Computed values

DFT-r2SCAN predicts that Nb2Te3 (P21/m) has an average Bader charge of Nb of 1.07 e and an average Bader charge of Te of -0.71 e. DFT-r2SCAN gives La1 Pt2 Sn2 Ta1 (#31) an electron m* (∥ a) of 0.73 m_0, an effective electron mass in the c direction of 0.76 m_0 and an effective electron mass in the b direction of 0.89 m_0. r2SCAN + spin-orbit coupling predicts that Ag2 Ce1 Cl9 Rb3 (#164) has a r2SCAN gap with SOC of 0.14 eV. DFT-HSE06 gives Br6 Ce1 Li1 Rb1 (#163) a theoretical lowest direct bandgap of 2.69 eV, a theoretical E<sub>g</sub>^SOC of 2.44 eV and a theoretical E<sub>g</sub>^dir (with SOC) of 2.44 eV. DFT-r2SCAN gives Ba1 F1 Si1 (#166) an electron effective mass in the ab plane of 0.24 m_0 and an effective electron mass in the c direction of 2.0 m_0. DFT-r2SCAN gives Fe2 Pd1 Sc8 (#12) an average Bader volume per Sc atom of 15.1 Å^3, an average Bader volume per Fe atom of 34.9 Å^3 and an average Bader volume per Pd atom of 39.4 Å^3. DFT-r2SCAN gives B1 S1 Ta2 (#194) an unscreened Drude plasma frequency ħω_p of 5.24 eV, a minimum Drude plasma frequency over polarization directions of 4.29 eV, a lowest plasmon energy ħω_pl of 22.40 eV, a Q<sub>LSP</sub> (−ε′/ε″) at 633 nm of 0.20, a fraction of incident sunlight absorbed by an opaque specimen of 43 % and a visible transmittance T<sub>vis</sub> at a film thickness of 10 nm of 36 %. DFT-r2SCAN predicts that Cu1 Ge6 Yb2 (#38) has an electronic density of states at the Fermi level N(E<sub>F</sub>) of 0.58 per eV per atom. DFT-r2SCAN gives Al8 Fe4 Lu1 (#139) a Lu-site V<sub>zz</sub> of 7.64 ×10²¹ V/m², an asymmetry parameter η of the Lu EFG tensor of 0.00, an unsigned quadrupole coupling constant (QCC) of Lu of 644 MHz, a Lu NQR frequency ν<sub>NQR</sub> (highest line) of 138 MHz, a Fe-site V<sub>zz</sub> of -2.29 ×10²¹ V/m² and an asymmetry parameter η of the Fe EFG tensor of 0.11. r2SCAN+rVV10 gives Ag1 Nb4 S8 (#160) an Ag 4d electron count per atom (filled states) of 9.8, an occupied Ag 4d band centre relative to E<sub>F</sub> of -4.47 eV, a Nb 4d electron count per atom (filled states) of 4.0, a S 3p electron count per atom (filled states) of 4.4 and an occupied S 3p band centre relative to E<sub>F</sub> of -3.43 eV. DFT-r2SCAN gives Ag1 Au1 N2 Zr4 (#38) an Im ε<sub>inter</sub> at ħω = 3 eV of 11 and an Im ε<sub>inter</sub> at ħω = 5 eV of 8.7. r2SCAN+rVV10 predicts that Rb2NbI4Cl2 (C2/m) has a Rb 4p electron count per atom (filled states) of 6.0, a normalized first moment of the occupied Rb 4p projected density of states about the VBM of -10.83 eV, a Nb 4d electron count per atom (filled states) of 3.7, an I 5p electron count per atom (filled states) of 5.4, a normalized first moment of the occupied I 5p projected density of states about the VBM of -2.10 eV and a Cl 3p electron count per atom (filled states) of 5.4.